First-principles data

We ran GGA-PBEsol on BaIrGa2 (space group R-3m) and found that its formation enthalpy is -0.49 eV/atom.
We ran r²SCAN on AlBN2 (space group No. 115) and found that its lattice constant a is 2.797 Å, its c lattice constant is 8.200 Å, its ρ_calc is 3.406 g cm⁻³, its mean nearest-neighbour distance is 1.713 Å, its minimum first-shell distance around B is 1.643 Å and its longest B bond length in the first coordination shell is 1.648 Å.
When WIn2O6 (space group No. 162) is calculated with HSE, the ρ_calc is 8.001 g cm⁻³, the mean nearest-neighbour distance is 1.973 Å, the lattice constant a is 5.246 Å, the c lattice constant is 4.437 Å and the average bond length from In to its 6 closest atoms is 2.161 Å.
When SrBa2B2O6 (space group No. 166) is calculated with AFQMC, the cohesive energy is 6.168 eV/atom.
We ran r²SCAN on Cu2Mo (space group No. 227) (on the lattice of MoNi2) and found that its mean nearest-neighbour distance is 2.465 Å and its mean distance d_avg of the 6 nearest atoms from the Cu site is 2.331 Å.
We ran PET-OMAD-S (machine-learned potential) on PbSnSi2O8 (space group No. 10) (remark: without LO-TO splitting) and found that its maximum zone-center phonon frequency (no LO-TO splitting) is 865 1/cm.
We ran HSE on Na2InGaSe4 (space group I-4) and found that its calculated E_gap is 2.57 eV.
We ran GGA-PBEsol on Ga2AuAgBa (space group No. 44) (remark: without LO-TO splitting) and found that its maximum zone-center phonon frequency (no LO-TO splitting) is 185 1/cm.
We ran BLYP on PtNi3Ge2Si2 (space group Amm2) and found that its near-Fermi-level density of states (DOS, window half-width ≈ 0.2 eV) is 0.298 states/eV per atom.
When silver zinc tin sulfide (space group No. 121) is calculated with PET-OMAD-S (machine-learned potential) (remark: without LO-TO splitting), the maximum zone-center phonon frequency (no LO-TO splitting) is 329 1/cm.
We ran r2SCAN+rVV10 on Sn3S2Se2Te2 (space group No. 156) and found that its ρ_calc is 5.657 g cm⁻³, its mean nearest-neighbour distance is 2.724 Å, its lattice constant a is 3.857 Å, its c lattice constant is 18.99 Å and its mean distance between the Sn site and its first-shell neighbors is 2.725 Å.
When K3Cu3P2 (space group R-3m) (at 4 GPa) is calculated with GGA-PBEsol (remark: without LO-TO splitting), the maximum zone-center phonon frequency (no LO-TO splitting) is 404 1/cm.
When Cu2MgSiSeSTe2 (space group Cm) is calculated with r²SCAN, the atomic volume is 23.7 A^3/atom.
When In7P2As3Sb2 (space group No. 160) (-1.5% uniaxial strain along [1-100]) is calculated with PBE0+SOC, the calculated E_gap is 0.24 eV.
We ran GGA-PBEsol on Te3SeO12 (space group No. 3) and found that its atomic volume is 12.5 A^3/atom.
We ran PET-OMat-S (machine-learned potential) on Zn4SSe2Te (space group No. 156) and found that its formation enthalpy is -0.64 eV/atom.